Computed values

glassy InGaZnO₄, Ga atom (neighbours O at 1.89, 1.94, 1.97 and 1.97 Å; H at 1.69 Å; nearest metal In at 3.00 Å; 1.69 Å from the defect) at an O vacancy holding one H (charge +1; as H on metal; the missing O was bonded to 2 In, 1 Ga and 1 Zn; nearest metals Ga at 2.0 Å, In at 2.3 Å, Zn at 2.3 Å, In at 2.4 Å and Zn at 3.3 Å)
functional: r2SCAN ΔSCF
remark: not checked against measurements; a learned potential made the glass; without the cell's charged background, about 0.2 eV higher per unit of positive charge
Ga 2p core-level shift (CLS) from the mean Ga binding energy in the pristine film: 0.44 eV